Simulation summary

gas-phase ligand-exchange reaction WF$_6$ + SiH$_2$Cl$_2$ → WHF$_5$ + SiHCl$_2$F by transition-state theory with Eckart tunneling on ωB97M-V//ωB97X-D3(BJ) (remark: not checked against measurements) → log10 of the reaction probability per collision (100 °C, high-pressure limit) -19.9, log10 of the reaction probability per collision (200 °C, high-pressure limit) -16.8, log10 of the reaction probability per collision (300 °C, high-pressure limit) -14.8, log10 of the reaction probability per collision (400 °C, high-pressure limit) -13.4
pristine TiN(100) surface, etch step NF3(g) → 2 F (each on 1 Ti) + NF (on 2 Ti) (NF3 breaking its N-F bond), 1.16 nm^2 surface supercell by r2SCAN+rVV10 (remark: not checked against measurements; no saddle was found; the barrier from the intact adsorbed state is unknown) → activation barrier (from the start of the path) 0.00 eV
PtSi (Pnma), off-center O on Si's site by RPBE (remark: not checked against measurements; the crystal distorts easily, so it may depend on the cell; may depend on the cell's size) → formation energy relative to that of O's most stable site (extreme Pt-rich limit, where a native defect costs no energy) 1.59 eV, formation energy relative to that of O's most stable site (extreme Si-rich limit, where a native defect costs no energy) 2.75 eV, formation energy relative to that of O's most stable site (chemical potentials midway between their two extremes) 2.17 eV
YAl$_3$N$_4$ (Cm), Si$_\text{N}$, ordered alloy, Wyckoff position 2a, coordinated by 4 Al at an average distance of 2.02 Å by HSE (remark: a lower state may be missing; the host's gap may be too narrow; not checked against measurements) → transition level above valence band (0/-1) 2.01 eV, transition level below conduction band (0/-1) 1.73 eV
gas-phase reaction BMe(OH)2 → B(OH)2 + Me by a collision-limit estimate on ωB97M-V//PBE0-D3(BJ) (remark: not checked against measurements) → log10 of an upper bound on the high-pressure rate constant in s⁻¹ (200 °C) -31.4, log10 of an upper bound on the high-pressure rate constant in s⁻¹ (300 °C) -22.7, log10 of an upper bound on the high-pressure rate constant in s⁻¹ (400 °C) -16.7
freestanding (011)-oriented Hf$_{0.5}$Zr$_{0.5}$O$_2$ thin film 4 cation layers thick, cut from the ferroelectric orthorhombic Pca2_1 phase, bare faces, alternately stacked Hf and Zr planes, polar direction parallel to c by r2SCAN+rVV10 (remark: not checked against measurements; it may have no barrier to the lower form; only metastable) → effective coordination number in cation layer 1 (counted from the polarization's positive face) 4.7, effective coordination number in cation layer 2 (counted from the polarization's positive face) 6.1, effective coordination number in cation layer 3 (counted from the polarization's positive face) 6.1, effective coordination number in cation layer 4 (counted from the polarization's positive face) 5.3
amorphous InGaZnO$_4$ with a low mass density of 4.75 g cm⁻³, In atom (bonded to 6 O; 2.65 Å from the defect) at interstitial H (charge +1; as a hydroxyl; nearest metals Zn at 2.6 Å, In at 2.6 Å, In at 2.7 Å, Ga at 3.3 Å and Ga at 3.6 Å) by HSE06 on r2SCAN geometries (remark: such values missed their lab check, which had only other elements; a learned potential made the glass; includes a lasting rearrangement of the glass) → quadrupole coupling C_Q of ¹¹⁵In -154 MHz
polar Pca2₁ phase of Hf$_{0.5}$Zr$_{0.5}$O$_2$ with 6.25 cat.% La and compensating vacancies on 1.56% of O sites, ε = 0% (biaxial), (111) film, Hf$_{15}$Zr$_{15}$La$_2$O$_{63}$ SQS supercell, uniform P reversal, oxygen moving across the cation planes via a Pbcm structure by r²SCAN (remark: the same calculation in r2SCAN+rVV10 missed its lab check; real films switch at far lower fields) → intrinsic coercive field from the path's steepest slope (forward) 17.3 MV/cm, intrinsic coercive field from the path's steepest slope (backward) 16.3 MV/cm
SiFI3* → SiI3* + F* on the Si-terminated NiSi2(111) surface by r2SCAN+rVV10//rev-vdW-DF2 (remark: the same calculation in rev-vdW-DF2 missed its lab check; the path may rise further; only an estimate, as no saddle converged) → activation barrier from the adsorbed reactant 0.46 eV, energy of the transition state relative to the gas-phase reactant -0.21 eV
CuAl (C2/m), Cu excess of 0.2 at.%, monoclinic cell setting with β = 125° by r2SCAN + dilute-defect thermodynamics (remark: this method missed its lab check on diffusion in compounds) → effective activation energy at 300 °C of diffusion by the Al vacancy, formation plus migration (along b) 1.54 eV, effective activation energy at 300 °C of diffusion by the Cu vacancy, formation plus migration (along b) 2.09 eV, effective activation energy at 300 °C of diffusion by the Al interstitial, formation plus migration (along b) 2.05 eV, effective activation energy at 300 °C of diffusion by the Cu interstitial, formation plus migration (along b) 1.66 eV
a bilayer of MoSSe (S-Mo-Se from the bottom) on MoSSe (Se-Mo-S from the bottom) sliding from AbA BcB to AbA CaC stacking, sites lettered from the bottom, anions in capitals by r2SCAN+rVV10 (remark: not checked against measurements) → lattice constant (fixed at the lone layer's) 3.236 Å, magnitude of the electrostatic potential step across a lone MoSSe layer on this lattice 0.741 V, change in the electrostatic potential step (vacuum above minus below) 132.2 mV, switchable 2D polarization (half the magnitude of the change in the vertical dipole per area) 0.585 pC/m, interlayer binding energy 21.63 meV/Å², sliding barrier 15.84 meV per unit cell
gas-phase reaction Ni(allyl)2 → Ni(allyl) + allyl by PBE0-D3(BJ) (remark: not checked against measurements) → bond dissociation enthalpy at 298 K 320.0 kJ/mol, reaction entropy at 298 K and 1 bar 202 J/(mol K)
amorphous indium gallium zinc oxide with an atomic ratio of In:Ga:Zn = 10:1:1, O atom (neighbours In at 2.09 Å (which has 5 O), In at 2.15 Å (5 O), In at 2.31 Å (5 O), In at 2.51 Å (5 O); 2.47 Å from the defect) at an O vacancy (charge +2; the missing O was bonded to 4 In; nearest metals In at 2.2 Å, In at 2.5 Å, In at 2.6 Å, In at 2.6 Å and In at 3.7 Å) by r2SCAN with half a core hole (remark: such values missed their lab check; a learned potential made the glass) → shift of the onset of the O K-edge absorption (relative to the same atom without the defect) -0.36 eV, shift of the centroid of the O K-edge absorption (relative to the same atom without the defect) -0.34 eV
(101) face of alpha-cristobalite SiO$_2$ carrying 4.9 hydroxyls per square nanometre as single silanols, C atom (in a molecule with no bond to the surface; bonded to 3 H and N; one of 6 alike) of intact adsorbed SiH(NMe2)3, θ = 0.61 nm⁻² by HSE06 ΔSCF on r2SCAN+rVV10 geometries (remark: not checked against measurements) → core-level C 1s binding-energy shift (relative to C bonded to 3 H and N in gaseous SiH(NMe2)3) -0.26 eV
interstitial H in amorphous In-Ga-Zn oxide (In:Ga:Zn = 2:1:3), charge -1, as a hydroxyl whose O is bonded to Zn at 2.05 Å, Zn at 2.09 Å, In at 2.27 Å, with the next O 1.61 Å from H by r²SCAN (remark: a learned potential made the glass; this method's wavenumbers just missed their lab check) → harmonic O-H stretch wavenumber 2729 cm-1, O-H bond length 1.014 Å, Bader charge of H 0.60 e
dissociation of adsorbed SiBr$_2$N(CH$_3$)$_2$ into SiBrN(CH$_3$)$_2$* and Br* on Si-terminated NbSi$_2$(10$\bar{1}$2) by rev-vdW-DF2 (remark: this method missed its lab check) → activation barrier from the adsorbed reactant 0.30 eV
NH$_2$- and NH-covered beta-phase Si$_3$N$_4$(0001) (6.0 and 6.0 per nm², respectively), reacted CH2 (turned into CH3 (with H from the slab, on N)), θ = 0.67 nm⁻² by r2SCAN on r2SCAN+rVV10 geometries (remark: other products may be lower) → shift of the vacuum level by the adsorbate (relative to the adsorbate-free surface) 0.07 eV
V$_8$N (P4$_2$/mnm), DFT-r2SCAN optimised crystal structure by HSE06 + Boltzmann transport with a constant mean free path (remark: the same calculation in r2SCAN missed its lab check; so anisotropic that a polycrystal's value can lie far from the mean) → ordinary weak-field Hall coefficient at 295 K (negative if electron-like) (field along a) 1.87 ×10⁻¹⁰ m³/C, ordinary weak-field Hall coefficient at 295 K (negative if electron-like) (field along c) 1.40 ×10⁻¹⁰ m³/C, ordinary weak-field Hall coefficient at 295 K (negative if electron-like) (averaged over directions) 1.71 ×10⁻¹⁰ m³/C
plasma-free, thermal ALD of MnP-type RhSi on its own Si-terminated (011) face (indexed with b < a < c), dosing Rh(CH$_2$CHCH$_2$)(CO)$_2$ before Si$_3$H$_8$, doses: 10 Pa for 2 s then 100 Pa for 10 s, with 5 s purges by a mean-field microkinetic model on rev-vdW-DF2 (worse than guessing on published processes) (remark: this model missed its lab check; growth from the precursor alone may be false; the model has no sink for the precursor's carbon, so any that stays limits growth; no growth of RhSi, with solid C favoured; that may be false, as this functional puts deposition too far uphill) → net Rh growth per cycle (100 °C) 0.00 atoms/nm², net Si growth per cycle (100 °C) 0.00 atoms/nm²
gaseous Ni(C2Me2)(CO)3, name: (2-butyne)tricarbonylnickel by ωB97M-V without VV10//ωB97X-D3(BJ) (remark: not checked against measurements) → mean static electronic polarizability 17.9 Å³
otherwise H-saturated Si(110) surface, band of the symmetric Si-Cl stretch of Cl bonded to Si (mixed with the Si-Si stretch of Si bonded to three Cl and Si; one mode per cell) at the reacting site after the step SiHCl3(g) → SiCl3* + H* (at two bonded surface atoms (bare Si and bare Si)), supercell cross-section 1.3 nm² by r2SCAN+rVV10 (remark: not checked against measurements; this method's intensities are noisy on Si and Ge, and weak ones by twofold or more; the product may have lower forms) → infrared intensity (per cell, field normal to the surface) 39 km/mol
shorted FeCAP made of (001)-oriented Pca21 HfO$_2$ and (111)-oriented, nitrogen-terminated VN electrodes, 8 cation planes thick, rock-salt VN strained to fit the film, abrupt single-domain model, polarization counted from cubic fluorite, at the interface that the polarization points away from by r2SCAN+rVV10 (remark: not checked against measurements; an electrode reconstructed; the film reconstructed here) → distance from the film's outermost cations to the electrode's first plane 3.47 Å, buckling of the electrode's first plane 1.70 Å, Bader charge of the nearer half of the electrode 2.01 e/nm², mean Bader charge of the film's outermost O -1.18 e, greatest height of the film's O beyond its outermost cations 1.53 Å
Al(CH3)2F adsorbed on Al/Rh-terminated RhAl(110) by r2SCAN+rVV10//rev-vdW-DF2 (remark: the same calculation in rev-vdW-DF2 missed its lab check) → adsorption energy (negative if bound) -2.01 eV, formation energy (against Al(s), CH4(g), HF(g) and H2(g)) -2.00 eV
a shorted capacitor of polar (Pca21) Hf0.5Zr0.5O2 (001) between IrAl(110) electrodes, 8 cation planes thick, ordered alloy, CsCl-type IrAl strained to fit the film, abrupt single-domain model, polarization counted from cubic fluorite, polarized from bottom to top, with one O vacancy in the outermost layer at the bottom interface, one per 79 Å², neutral cell, planes counted from the interface that the polarization points away from by r2SCAN+rVV10 (remark: not checked against measurements) → defect-induced band shift relative to the Fermi level in cation plane 7 0.00 eV, defect-induced band shift relative to the Fermi level in cation plane 8 0.00 eV